crystal & symmetry & method & remark & ΔH_mix relative to Y4Te3S4 (C2/m) and Y4Te3Se4 (C2/m) [meV atom⁻¹] \\
\hline
Y4Te3Se2S2 & C2 & DFT (LDA) & doubtful: it includes the strain energy of another functional's geometry & 13.02 \\